First-principles data

- orthorhombic Ge2VO6 in Cmmm, #65: r²SCAN+U reaction free energy of the OH* → O* step 0.69 eV, ΔG(*OH) 0.56 eV, abs(ΔG_O* − ΔG_OH* − 1.6 eV) 0.91 eV